HfNbC2 [P-3m1] / DFT-r2SCAN / lowest optical phonon at the zone centre (negative if imaginary) 48.65 cm⁻¹